Simulation summary

unsupported (011) nanosheet comprising 6 cationic layers of orthorhombic Pca21-ZrO2, polar c axis, 38 Å² surface cell with 3 H2O adsorbed per face and 1 H⁺ moved from the P+ face to the P− face by HSE06 on r2SCAN+rVV10 geometries (remark: not checked against measurements; rough, as the bare film leaves this phase) -> total adsorption energy E_ads of H2O per cell, referenced to the clean film (negative = exothermic) -5.471 eV
a free-standing (101) film of 8 cation layers cut from polar orthorhombic (Pca21) HfO2, polar axis c, at -3% biaxial strain, with 1 × (OH⁻ added on the positive face and H⁺ added on the negative face) per 34 Å² cell by r2SCAN on r2SCAN+rVV10 geometries (remark: not checked against measurements; rough, as the bare film leaves this phase) -> formation energy per pair of surface charges from the clean film and H2O (negative when energetically favoured) -2.647 eV
t-Hf0.5Zr0.5O2 (100) slab in vacuum (P42/nmc, 8 cation layers), Miller indices referred to a 3.6 × 3.6 × 5.2 Å cell, alternating Hf and Zr planes, 2 O each replaced by 2 F per surface per 37 Å² cell by r2SCAN on r2SCAN+rVV10 geometries (remark: not checked against measurements; it may have no barrier to the lower form; rough, as the bare film leaves this phase; only metastable) -> ΔE per O → 2 F exchange vs. the bare slab (HF in, H2O out, negative if favorable) -2.095 eV